Calculated properties

| Crystal | Space group | System | Functional | E_CBM − E_VBM of the bands used (HSE06+SOC) [eV] |
|---|---|---|---|---|
| BeCu2GeSe4 | No. 82 | temperature: 600, bands: hse06, carriers: electrons, doping: 19 | r2SCAN's bands fitted to HSE06's (with spin-orbit coupling) | 1.48 |
| Al3CuAs2Se2 | No. 115 | - | r2SCAN's bands fitted to HSE06's (with spin-orbit coupling) | 1.97 |
| Y3LaSe6 | No. 11 | - | r2SCAN's bands fitted to HSE06's (with spin-orbit coupling) | 1.35 |
| PtGeTe | P213 | - | r2SCAN's bands fitted to HSE06's (with spin-orbit coupling) | 0.51 |